Simulation summary

KRbPdO2 (space group C2/m) by DFT (r2SCAN) => calculated smallest direct gap 1.870 eV
BaZnSiGe2 (space group I4mm) by DFT (LDA) => formation energy -0.35 eV per atom
MgZnS2 (space group P3m1), +1% uniaxial strain along [1-100] by HSE06+BSE => refractive index at 589 nm with excitons 2.399
Ta2Nb2As5P3 (space group P1) by DFT (r2SCAN) => formation energy -0.63 eV per atom
Ru2B3 (space group P6_3/mmc) by DFT (r2SCAN) => formation energy -0.36 eV per atom
B2NAs (space group P-4m2), +1.6% [001] uniaxial strain by r2SCAN+rVV10 (remark: doubtful: the gap is so narrow that the bands may be crossed or inverted) => calculated band gap 0.13 eV
Sc3WO (space group Pm-3m), same cell size and shape as Sc3NbO by DFT (PBEsol) => density of states within about 0.2 eV of the Fermi level 0.600 states/eV per atom, Drude plasma energy (mean over directions) 3.749 eV, resistivity times mean free path, ρλ (mean over directions) 15.80 10⁻¹⁶ Ω m²
HfTi2Sn (space group Pmmm) by PET-MAD-S 1.6 (machine-learned potential) => volume 19.4 Å³ per atom
CaCdGe (space group P4/nmm), same cell size and shape as CaMgGe by hybrid DFT (HSE06) => lowest optical phonon at the zone centre (negative if imaginary) 80.54 cm⁻¹
HgZn2Te3 (space group C222_1) by DFT (PBEsol) => transverse speed of sound in a polycrystal 1.748 km/s, elastic Debye temperature 187.6 K
Ti5Mo3 (space group P4/mmm) by DFT (PBEsol) => density of states within about 0.2 eV of the Fermi level 1.595 states/eV per atom
Y2Mn2CoRuGe4 (space group C222) by r2SCAN+rVV10 => volume 16.8 Å³ per atom
ordered Mg0.5Cd0.5Te (space group R3m), -3% [0001] uniaxial strain by r2SCAN0 => calculated band gap 3.00 eV
Cd2HgZnTe4 (space group Amm2) by PET-OMAD-S (machine-learned potential) => bulk modulus 42 GPa
α-FeSi2, -2.4% (001) biaxial strain, out-of-plane dimension fixed by DFT (r2SCAN) (remark: without LO-TO splitting) => highest zone-center phonon frequency 581 cm⁻¹
CdSnAsSb (space group Cm) by PET-OMAD-S (machine-learned potential) => volume 31.0 Å³ per atom